Computed values

At the DD-RSH-CAM level, vanadium on the Al site in Al3YN4 (space group #8) (an ordered alloy, on the 2a site with 4 N neighbours at a mean 1.95 Å) shows a nearest-neighbour distance dNN of V (neighbour: N), charge -1 of 2.08 Å and a Δr(V) from the lattice site, q = -1 of 0.12 Å.
According to DD-RSH-CAM, vanadium (V, which isn't a vacancy) on Ga's site in GaAl7N8 (space group Cm) (an ordered alloy) has a nearest-neighbour distance dNN of V (neighbour: N), charge +2 of 1.80 Å, a Δr(V) from the lattice site, q = +2 of 0.01 Å, a nearest-neighbour distance dNN of V (neighbour: N), charge +1 of 1.86 Å, a Δr(V) from the lattice site, q = +1 of 0.05 Å, a nearest-neighbour distance dNN of V (neighbour: N), charge 0 of 1.96 Å and a Δr(V) from the lattice site, q = 0 of 0.05 Å.